Calculated properties

## Be2SiO4 (beryllium silicate) (R-3, No. 148), p-type conduction
r2SCAN + SOC results
Seebeck coefficient at 900 K (doping 1e+18 per cm³): 833 μV/K
Seebeck coefficient at 900 K (doping 1e+19 per cm³): 634 μV/K
Seebeck coefficient at 900 K (doping 1e+20 per cm³): 436 μV/K
Seebeck coefficient at 900 K (doping 1e+21 per cm³): 238 μV/K

## C10H26O6P2Sn (P-1, No. 2), p-type conduction
HSE06 + SOC results
remark: The holes are so heavy that they may hop rather than move in bands, which the calculation assumes
Seebeck coefficient at 900 K (doping 1e+18 per cm³): 763 μV/K
Seebeck coefficient at 900 K (doping 1e+19 per cm³): 565 μV/K
Seebeck coefficient at 900 K (doping 1e+20 per cm³): 366 μV/K
Seebeck coefficient at 900 K (doping 1e+21 per cm³): 163 μV/K

## wurtzite CdO (P63mc), electrons
r2SCAN + SOC results
remark: The undoped crystal's own electrons and holes change the coefficient by 10 μV/K or more up to 10¹⁸ per cm³ at 600 K and up to 10¹⁹ at 900 K, and the second set's often at heavier doping and lower temperature too. Those values hang on the gap, and on giving electrons and holes the same relaxation time. r2SCAN usually makes a gap too narrow. HSE06 gives these bands a gap of 1.10 eV
Seebeck coefficient at 900 K (doping 1e+18 per cm³): -109 μV/K
Seebeck coefficient at 900 K (doping 1e+19 per cm³): -117 μV/K
Seebeck coefficient at 900 K (doping 1e+20 per cm³): -73 μV/K

## BaSSe2 (P-421m, No. 113), p-type conduction
r2SCAN + SOC results
remark: The undoped crystal's own electrons and holes change the coefficient by 10 μV/K or more up to 10¹⁸ per cm³ at 900 K, and the second set's often at heavier doping and lower temperature too. Those values hang on the gap, and on giving electrons and holes the same relaxation time. r2SCAN usually makes a gap too narrow. HSE06 gives these bands a gap of 1.86 eV
Seebeck coefficient at 900 K (doping 1e+18 per cm³): 766 μV/K
Seebeck coefficient at 900 K (doping 1e+19 per cm³): 615 μV/K
Seebeck coefficient at 900 K (doping 1e+20 per cm³): 418 μV/K
Seebeck coefficient at 900 K (doping 1e+21 per cm³): 224 μV/K

## Ba3SbBO3 (P63/mmc), holes
r2SCAN + SOC results
Seebeck coefficient at 900 K (doping 1e+18 per cm³): 722 μV/K
Seebeck coefficient at 900 K (doping 1e+19 per cm³): 524 μV/K
Seebeck coefficient at 900 K (doping 1e+20 per cm³): 325 μV/K
Seebeck coefficient at 900 K (doping 1e+21 per cm³): 125 μV/K

## ilmenite-type silver antimonate, p-type conduction
HSE06 + SOC results
Seebeck coefficient at 900 K (doping 1e+18 per cm³): 844 μV/K
Seebeck coefficient at 900 K (doping 1e+19 per cm³): 646 μV/K
Seebeck coefficient at 900 K (doping 1e+20 per cm³): 447 μV/K
Seebeck coefficient at 900 K (doping 1e+21 per cm³): 248 μV/K

## Ba4Bi3NaO12 (Im-3m, No. 229), p-type conduction
r2SCAN + SOC results
remark: The undoped crystal's own electrons and holes change the coefficient by 10 μV/K or more up to 10¹⁸ per cm³ at 900 K, and the second set's often at heavier doping and lower temperature too. Those values hang on the gap, and on giving electrons and holes the same relaxation time. r2SCAN usually makes a gap too narrow. HSE06 gives these bands a gap of 2.13 eV
Seebeck coefficient at 900 K (doping 1e+18 per cm³): 484 μV/K
Seebeck coefficient at 900 K (doping 1e+19 per cm³): 640 μV/K
Seebeck coefficient at 900 K (doping 1e+20 per cm³): 446 μV/K
Seebeck coefficient at 900 K (doping 1e+21 per cm³): 248 μV/K

## Cd2STe (P-4m2, No. 115), p-type conduction
HSE06 + SOC results
Seebeck coefficient at 900 K (doping 1e+18 per cm³): 638 μV/K
Seebeck coefficient at 900 K (doping 1e+19 per cm³): 444 μV/K
Seebeck coefficient at 900 K (doping 1e+20 per cm³): 270 μV/K
Seebeck coefficient at 900 K (doping 1e+21 per cm³): 146 μV/K

## LaO24Y15 (C2, No. 5), conduction electrons
r2SCAN + SOC results
Seebeck coefficient at 900 K (doping 1e+18 per cm³): -568 μV/K
Seebeck coefficient at 900 K (doping 1e+19 per cm³): -371 μV/K
Seebeck coefficient at 900 K (doping 1e+20 per cm³): -183 μV/K
Seebeck coefficient at 900 K (doping 1e+21 per cm³): -36 μV/K

## alpha-strontium metatantalate, p-type conduction
r2SCAN + SOC results
remark: The holes are so heavy that they may hop rather than move in bands, which the calculation assumes
Seebeck coefficient at 900 K (doping 1e+18 per cm³): 864 μV/K
Seebeck coefficient at 900 K (doping 1e+19 per cm³): 666 μV/K
Seebeck coefficient at 900 K (doping 1e+20 per cm³): 467 μV/K
Seebeck coefficient at 900 K (doping 1e+21 per cm³): 269 μV/K

## Li6MoN4 (P42/nmc, No. 137), p-type conduction
r2SCAN + SOC results
Seebeck coefficient at 900 K (doping 1e+18 per cm³): 799 μV/K
Seebeck coefficient at 900 K (doping 1e+19 per cm³): 601 μV/K
Seebeck coefficient at 900 K (doping 1e+20 per cm³): 404 μV/K
Seebeck coefficient at 900 K (doping 1e+21 per cm³): 216 μV/K

## Cs2In3 (I4/mmm, No. 139), p-type conduction
HSE06 + SOC results
Seebeck coefficient at 900 K (doping 1e+18 per cm³): -118 μV/K
Seebeck coefficient at 900 K (doping 1e+19 per cm³): -97 μV/K
Seebeck coefficient at 900 K (doping 1e+20 per cm³): 105 μV/K
Seebeck coefficient at 900 K (doping 1e+21 per cm³): 85 μV/K

## hexagonal lanthanum oxide (P-3m1, No. 164), p-type conduction
r2SCAN + SOC results
Seebeck coefficient at 900 K (doping 1e+18 per cm³): 878 μV/K
Seebeck coefficient at 900 K (doping 1e+19 per cm³): 680 μV/K
Seebeck coefficient at 900 K (doping 1e+20 per cm³): 482 μV/K
Seebeck coefficient at 900 K (doping 1e+21 per cm³): 285 μV/K

## AgZn2InS4 (I-42m), holes
r2SCAN + SOC results
Seebeck coefficient at 900 K (doping 1e+18 per cm³): 769 μV/K
Seebeck coefficient at 900 K (doping 1e+19 per cm³): 571 μV/K
Seebeck coefficient at 900 K (doping 1e+20 per cm³): 375 μV/K
Seebeck coefficient at 900 K (doping 1e+21 per cm³): 191 μV/K

## Ba2BiO5Sc (Cmc21, No. 36), conduction electrons
r2SCAN + SOC results
Seebeck coefficient at 900 K (doping 1e+18 per cm³): -715 μV/K
Seebeck coefficient at 900 K (doping 1e+19 per cm³): -516 μV/K
Seebeck coefficient at 900 K (doping 1e+20 per cm³): -318 μV/K
Seebeck coefficient at 900 K (doping 1e+21 per cm³): -122 μV/K

## P3RhSi3 (P21, No. 4), conduction electrons
HSE06 + SOC results
Seebeck coefficient at 900 K (doping 1e+18 per cm³): -715 μV/K
Seebeck coefficient at 900 K (doping 1e+19 per cm³): -517 μV/K
Seebeck coefficient at 900 K (doping 1e+20 per cm³): -321 μV/K
Seebeck coefficient at 900 K (doping 1e+21 per cm³): -138 μV/K

## AlAs2Li3Mo2O14 (P-1, No. 2), conduction electrons
r2SCAN + SOC results
Seebeck coefficient at 900 K (doping 1e+18 per cm³): -798 μV/K
Seebeck coefficient at 900 K (doping 1e+19 per cm³): -599 μV/K
Seebeck coefficient at 900 K (doping 1e+20 per cm³): -401 μV/K
Seebeck coefficient at 900 K (doping 1e+21 per cm³): -202 μV/K

## ErCl3 (erbium chloride) (C2/m, No. 12), conduction electrons
HSE06 results
Seebeck coefficient at 900 K (doping 1e+18 per cm³): -761 μV/K
Seebeck coefficient at 900 K (doping 1e+19 per cm³): -562 μV/K
Seebeck coefficient at 900 K (doping 1e+20 per cm³): -365 μV/K
Seebeck coefficient at 900 K (doping 1e+21 per cm³): -175 μV/K

## Hg2MgSSe2 (Cmc21, No. 36), conduction electrons
r2SCAN + SOC results
remark: The undoped crystal's own electrons and holes change the coefficient by 10 μV/K or more up to 10¹⁸ per cm³ at 900 K, and the second set's often at heavier doping and lower temperature too. Those values hang on the gap, and on giving electrons and holes the same relaxation time. r2SCAN usually makes a gap too narrow. HSE06 gives these bands a gap of 1.21 eV
Seebeck coefficient at 900 K (doping 1e+18 per cm³): -353 μV/K
Seebeck coefficient at 900 K (doping 1e+19 per cm³): -184 μV/K
Seebeck coefficient at 900 K (doping 1e+20 per cm³): -67 μV/K

## CrB-type VB (Cmcm), electrons
HSE06 + SOC results
Seebeck coefficient at 900 K (doping 1e+18 per cm³): -40 μV/K
Seebeck coefficient at 900 K (doping 1e+19 per cm³): -40 μV/K
Seebeck coefficient at 900 K (doping 1e+20 per cm³): -39 μV/K
Seebeck coefficient at 900 K (doping 1e+21 per cm³): -38 μV/K

## WO2Cl2 (tungsten dichloride dioxide) (Pmc21, No. 26), conduction electrons
HSE06 + SOC results
Seebeck coefficient at 900 K (doping 1e+18 per cm³): -630 μV/K
Seebeck coefficient at 900 K (doping 1e+19 per cm³): -431 μV/K
Seebeck coefficient at 900 K (doping 1e+20 per cm³): -235 μV/K
Seebeck coefficient at 900 K (doping 1e+21 per cm³): -83 μV/K

## tetragonal BiOBr (P4/nmm), electrons
r2SCAN + SOC results
Seebeck coefficient at 900 K (doping 1e+18 per cm³): -578 μV/K
Seebeck coefficient at 900 K (doping 1e+19 per cm³): -381 μV/K
Seebeck coefficient at 900 K (doping 1e+20 per cm³): -195 μV/K
Seebeck coefficient at 900 K (doping 1e+21 per cm³): -66 μV/K

## NaSr2IO6 (P21/c), holes
HSE06 + SOC results
remark: The holes are so heavy that they may hop rather than move in bands, which the calculation assumes
Seebeck coefficient at 900 K (doping 1e+18 per cm³): 882 μV/K
Seebeck coefficient at 900 K (doping 1e+19 per cm³): 684 μV/K
Seebeck coefficient at 900 K (doping 1e+20 per cm³): 485 μV/K
Seebeck coefficient at 900 K (doping 1e+21 per cm³): 288 μV/K

## CdSeTe4Zn4 (Imm2, No. 44), p-type conduction
HSE06 + SOC results
Seebeck coefficient at 900 K (doping 1e+18 per cm³): 612 μV/K
Seebeck coefficient at 900 K (doping 1e+19 per cm³): 415 μV/K
Seebeck coefficient at 900 K (doping 1e+20 per cm³): 226 μV/K
Seebeck coefficient at 900 K (doping 1e+21 per cm³): 83 μV/K